| formula | symmetry | system | method | remark | result |
|---|---|---|---|---|---|
| Ru | P63/mmc, No. 194 | Ti_Ru + C_i defect complex, supercell with 96 lattice sites | DFT-r2SCAN | - | pair separation r(Ti–C) for the most stable structure identified 2.07 Å |
| Rh | Fm-3m, No. 225 | (111) biaxial tension, equal in-plane strains, zero out-of-plane normal stress | DFT-PBEsol | past the first instability in r2SCAN | true stress averaged over the two in-plane directions at ε_biax = 10% 34.2 GPa; true stress averaged over the two in-plane directions at ε_biax = 12% 35.8 GPa; true stress averaged over the two in-plane directions at ε_biax = 14% 36.3 GPa; true stress averaged over the two in-plane directions at ε_biax = 16% 35.4 GPa |